DFT results

Calculations on LaCuO3 (space group P4/mbm) with r2SCAN yield an avg. Bader charge (La) of 2.18 e, an avg. Bader charge (Cu) of 1.41 e and an avg. Bader charge (O) of -1.20 e. With r2SCAN, we obtain for As4 Cu1 La2 Pt3 (space group #115) an avg. Bader charge (La) of 1.67 e, an avg. Bader charge (Pt) of -0.83 e, an avg. Bader charge (Cu) of 0.11 e and an avg. Bader charge (As) of -0.24 e. Calculations on O5 Pr2 Ti1 (space group #62) with r2SCAN yield an avg. Bader charge (Pr) of 2.24 e, an avg. Bader charge (Ti) of 2.27 e and an avg. Bader charge (O) of -1.35 e. Calculations on Ca2 Co1 Ge3 Pt4 (space group #115) with r2SCAN yield an avg. Bader charge (Ca) of 1.45 e, an avg. Bader charge (Co) of 0.41 e, an avg. Bader charge (Pt) of -1.06 e and an avg. Bader charge (Ge) of 0.31 e. With r2SCAN, we obtain for B2 MnZn an avg. Bader charge (Mn) of 0.40 e and an avg. Bader charge (Zn) of -0.40 e. With r2SCAN+rVV10, we obtain for C₁₀H₈N₂O₂S₂Sn (space group #2) an avg. Bader charge (N) of -0.73 e, an avg. Bader charge (H) of 0.10 e, an avg. Bader charge (Sn) of 1.20 e, an avg. Bader charge (C) of 0.13 e, an avg. Bader charge (O) of -0.71 e and an avg. Bader charge (S) of -0.22 e. With r2SCAN, we obtain for Ba2 C2 F3 Gd1 O6 (space group #60) an avg. Bader charge (Ba) of 1.72 e, an avg. Bader charge (Gd) of 2.28 e, an avg. Bader charge (C) of 2.36 e, an avg. Bader charge (O) of -1.33 e and an avg. Bader charge (F) of -0.83 e. With r2SCAN+rVV10, we obtain for C₂₄H₁₈Cl₂N₄O₂ (space group #2) an avg. Bader charge (C) of 0.18 e, an avg. Bader charge (H) of 0.27 e, an avg. Bader charge (O) of -1.24 e, an avg. Bader charge (N) of -1.31 e and an avg. Bader charge (Cl) of -0.77 e. Calculations on Cu1 La2 S4 (space group #14) with r2SCAN yield an avg. Bader charge (La) of 1.91 e, an avg. Bader charge (Cu) of 0.45 e and an avg. Bader charge (S) of -1.07 e. With r2SCAN+rVV10, we obtain for Ba1 S2 (space group #71) an avg. Bader charge (Ba) of 1.51 e and an avg. Bader charge (S) of -0.75 e. With r2SCAN, we obtain for Al3 Cu6 Sr2 (space group #167) an avg. Bader charge (Sr) of 1.34 e, an avg. Bader charge (Cu) of -1.01 e and an avg. Bader charge (Al) of 1.12 e. Calculations on Mg2 Mn1 O6 Pu1 (space group #146) with r2SCAN+U yield an avg. Bader charge (Mg) of 1.75 e, an avg. Bader charge (Mn) of 2.01 e, an avg. Bader charge (Pu) of 2.43 e and an avg. Bader charge (O) of -1.32 e. Calculations on Ta6CoAs2 (space group P-62m) with r2SCAN yield an avg. Bader charge (Ta) of 0.75 e, an avg. Bader charge (Co) of -1.45 e and an avg. Bader charge (As) of -1.53 e. Calculations on rhombohedral Pr₂Fe₁₇ with r2SCAN yield an avg. Bader charge (Pr) of 1.41 e and an avg. Bader charge (Fe) of -0.17 e. Calculations on gamma-InSe (space group #160) with r2SCAN+rVV10 yield an avg. Bader charge (In) of 0.76 e and an avg. Bader charge (Se) of -0.76 e. Calculations on As1 H1 O2 (space group #33) with r2SCAN+rVV10 yield an avg. Bader charge (H) of 0.64 e, an avg. Bader charge (As) of 1.83 e and an avg. Bader charge (O) of -1.24 e. With r2SCAN, we obtain for Au4 Cu1 Mg5 (space group #123) an avg. Bader charge (Mg) of 1.61 e, an avg. Bader charge (Cu) of -1.41 e and an avg. Bader charge (Au) of -1.66 e. With r2SCAN, we obtain for Al4 Au3 Cu7 (space group #12) an avg. Bader charge (Cu) of -0.41 e, an avg. Bader charge (Au) of -1.26 e and an avg. Bader charge (Al) of 1.65 e. With r2SCAN+rVV10, we obtain for C5H13KN2O9P2 (space group P-1) an avg. Bader charge (K) of 0.89 e, an avg. Bader charge (C) of 0.33 e, an avg. Bader charge (P) of 3.63 e, an avg. Bader charge (O) of -1.43 e, an avg. Bader charge (N) of -1.35 e and an avg. Bader charge (H) of 0.44 e. Calculations on CuAg2In2 (space group C2/c) with r2SCAN yield an avg. Bader charge (Cu) of -0.10 e, an avg. Bader charge (Ag) of -0.20 e and an avg. Bader charge (In) of 0.24 e. Calculations on Pd2 Pt1 Rh1 (space group #123) with r2SCAN yield an avg. Bader charge (Rh) of 0.17 e, an avg. Bader charge (Pd) of 0.05 e and an avg. Bader charge (Pt) of -0.27 e. With r2SCAN, we obtain for Cu1 Eu1 Pr1 S3 (space group #62) an avg. Bader charge (Pr) of 1.93 e, an avg. Bader charge (Eu) of 1.52 e, an avg. Bader charge (Cu) of 0.40 e and an avg. Bader charge (S) of -1.28 e. With r2SCAN, we obtain for AuSbAs2 (space group R3m) an avg. Bader charge (Au) of -0.41 e, an avg. Bader charge (Sb) of 0.51 e and an avg. Bader charge (As) of -0.05 e. With r2SCAN, we obtain for LaTiTaGe2 (space group I-4m2) an avg. Bader charge (La) of 1.49 e, an avg. Bader charge (Ti) of 1.11 e, an avg. Bader charge (Ta) of 0.32 e and an avg. Bader charge (Ge) of -1.46 e.